First-principles data

InGaAs2, recoiling Ga atom, CuAu-ordered zinc blende structure, bonded to 4 As, 144-atom cell at 0 K, kicked along [-0.61 -1 0.69], 12° from pointing at a bonded neighbour, on a line that passes 0.5 Å from the As atom 2.4 Å ahead by r²SCAN molecular dynamics → largest single-atom E_kin excluding the struck atom, following a recoil of 6.91 eV 4.3 eV, largest single-atom E_kin excluding the struck atom, following a recoil of 8.29 eV 5.3 eV, largest single-atom E_kin excluding the struck atom, following a recoil of 9.95 eV 6.5 eV, largest single-atom E_kin excluding the struck atom, following a recoil of 11.9 eV 8.0 eV, largest single-atom E_kin excluding the struck atom, following a recoil of 14.3 eV 9.8 eV, largest single-atom E_kin excluding the struck atom, following a recoil of 15.7 eV 10.8 eV